{"compound": "monoclinic HfO₂", "system": "Zr_Hf-Hᵢ pair, net spin 0 μB at charge +1 and 1 μB at charge 0", "method": "HISS", "remark": "one charge is never the lowest (negative U); such barriers missed their lab check, and real ones can be far lower", "classical electron-capture energy barrier from the crossing of the configuration-coordinate curves, initial charge +1 [eV]": 0.00, "Marcus barrier for conduction-band electron capture by the +1 charge state [eV]": 0.01}